DFT results

AlSb (P1), neutral Sb vacancy (site 5 of 5), 30-atom cell, Sb-rich | DFT (PBEsol) | ΔEf 1.36 eV
Ba1 Nb2 O6 Sr1 (P4/mmm) | SCAN (remark: doubtful) | N(E) within ~0.4 eV of EF 0.243 states/eV per atom